Calculated properties

Compound; Method; Bulk-to-site segregation energy [eV]; Change in electron barrier height (ΔΦ_B,n) [eV]
Sn_Si at the a-Ti0.50(Si,Ge)0.50/Si0.5Ge0.5 contact (sample 9, plane 1, site 1, neighbors: 1 Ti, 2 Ge, 2 Si); r2SCAN (our DFT code, on VASP's structure, k points: 4, spin orbit: False); 0.0909; -0.0577
substitutional boron impurity at the a-Ti0.33(Si,Ge)0.67-on-Si0.5Ge0.5 contact (sample 4, atomic plane 5, Si site 1, first shell of 1 Ge and 3 Si); HSE06 (our DFT code, unrelaxed); -0.45; 1.17